| crystal | symmetry | case | method | result |
|---|---|---|---|---|
| W2Ag | Fmmm | - | EAM (force field) | V/N 16.8 Å3/atom |
| Hf3PdSb2Zr3 | P-62m, hexagonal | - | vdW-DF-C09 | DOS near EF (about ±0.2 eV) 0.667 states/eV per atom |
| Nb2TaTiW4 | C2/m, monoclinic | - | DFT-PBEsol | formation energy -0.04 eV atom⁻¹ |
| AgAuBr5 | C2/m, monoclinic | +0.8% biaxial strain in the (100) plane | r²SCAN+D3(BJ) | unit-cell parameter a 11.90 Å; b 5.187 Å; length of lattice vector c 7.843 Å; ρ 5.202 g cm⁻³; nearest-neighbor distance averaged over all atoms 2.488 Å; minimum distance from Au to its nearest neighbors 2.443 Å |